We ran GGA-PBE on BiRuTi2O6 (R3) and found that its density of states within about 0.2 eV of the Fermi energy is 0.343 states/eV per atom.
We ran GGA-PBEsol on trigonal ZrMo<sub>3</sub>C<sub>2</sub>N<sub>2</sub> (P-3m1) and found that its density of states within about 0.2 eV of the Fermi energy is 0.368 states/eV per atom.
We ran TPSS on orthorhombic ordered Hf<sub>0.25</sub>Ti<sub>0.75</sub>N (Cmmm) ((100) biaxial strain, ε = +2%) and found that its density of states within about 0.2 eV of the Fermi energy is 0.427 states/eV per atom.
We ran GGA-PBE on monoclinic Sn<sub>2</sub>Pb<sub>3</sub>Si<sub>3</sub> (Pm) ((001) biaxial strain, ε = -1.6%) and found that its density of states within about 0.2 eV of the Fermi energy is 0.417 states/eV per atom and its average in-plane stress (tensile positive) is -0.828 GPa.
When orthorhombic Ni<sub>3</sub>Ag<sub>2</sub>CuSn<sub>2</sub> (Pmm2) ((001) biaxial strain, ε = +2%) is calculated with DFT-LDA, the density of states within about 0.2 eV of the Fermi energy is 0.477 states/eV per atom, the energy relative to the unstrained structure is 1.572 meV/atom and the average in-plane stress (tensile positive) is 0.587 GPa.
When ScFeS3 (Pm-3m) is calculated with AM05, the density of states within about 0.2 eV of the Fermi energy is 0.916 states/eV per atom, the spin polarisation near the Fermi level is -67.75 % and the largest on-site spin moment is 2.057 μ_B.
When rhombohedral Sn<sub>2</sub>CSi (R3m) is calculated with GGA-PBE, the density of states within about 0.2 eV of the Fermi energy is 0.206 states/eV per atom and the ⟨v<sub>F</sub>⟩ is 3.783 10⁵ m/s.
When hexagonal MoSbBr (P-6m2) is calculated with DFT-LDA, the density of states within about 0.2 eV of the Fermi energy is 1.049 states/eV per atom.
We ran PBE+D3(BJ) on rhombohedral Au<sub>2</sub>In<sub>3</sub>Sb (R3m) ((0001) biaxial strain, ε = -2.25%) and found that its density of states within about 0.2 eV of the Fermi energy is 0.374 states/eV per atom.
When trigonal Hf<sub>2</sub>NbN<sub>3</sub> (P-3m1) is calculated with GGA-PBE, the density of states within about 0.2 eV of the Fermi energy is 0.324 states/eV per atom, the unscreened plasma energy averaged over polarisation directions is 7.985 eV, the in-plane Drude plasma frequency is 8.438 eV, the Drude plasma frequency for light polarized along c is 6.992 eV, the direction-averaged ρλ is 7.163 10⁻¹⁶ Ω m² and the basal-plane ρλ is 6.307 10⁻¹⁶ Ω m².
When Tl2MnCoBr6 (P-3m1) (+1.5% biaxial strain in the (0001) plane) is calculated with GGA-PBE, the density of states within about 0.2 eV of the Fermi energy is 0.694 states/eV per atom, the largest on-site spin moment is 4.246 μ_B, the energy relative to the unstrained structure is 0.923 meV/atom and the average in-plane stress (tensile positive) is 0.357 GPa.
We ran GGA-PBE on rhombohedral PbAl<sub>2</sub>SnO<sub>6</sub> (R32) (P = 7.5 GPa) (remark: doubtful) and found that its density of states within about 0.2 eV of the Fermi energy is 0.119 states/eV per atom.